- K2MgTe2 (space group Ibam), Sb on Te's site: r2SCAN+rVV10, against HSE06's band edges donor CTL below the CB minimum 2.86 eV, dopant's acceptor transition level relative to the VBM 1.58 eV, depth of the defect's deepest level from the nearer band edge 1.58 eV
- ThPd3Se4 (space group P42/mmc, no. 131): r2SCAN+rVV10 ρ 8.38 g/cm³, E_coh per atom 4.75 eV atom⁻¹, D(E_F) 0.322 per eV per atom
- BeIr2Si(1 0 0) (space group Fm-3m, no. 225): DFT-PBE E_surf 1.8 J/m2
- BeRh2Si (space group Fm-3m, no. 225): DFT-r2SCAN ρ 8.75 g/cm³, decomposition energy (negative if stable) 6 meV/atom, E_coh per atom 5.69 eV atom⁻¹, D(E_F) 0.23 per eV per atom
- ScPdGa4 (space group Cmcm): DFT-r2SCAN formation enthalpy -0.5 eV atom⁻¹
- BAs (dopant: Be, doping density: 10^19.67/cm³, growth: 875 °C at anion share 0.6): VASP (PBEsol) log₁₀ of the hole density in cm⁻³ 19.67, acceptor level above the valence band maximum 0.0454 eV, chemical-potential supersaturation -0.0741 eV
- CoLu2 (space group I4/mcm, no. 140): DFT-r2SCAN highest magnetic moment on any atom 1.02 Bohr magnetons, saturation magnetisation μ_0M_s 0.00 T, spin polarization ratio at the Fermi energy (absolute value) 0.0 %, energy gain of the FM state over the most stable alternative spin configuration -45 meV per magnetic atom
- TaTi2AgS6(0001) (space group P3m1, no. 156): r2SCAN+rVV10 E_surf 0.2 J/m2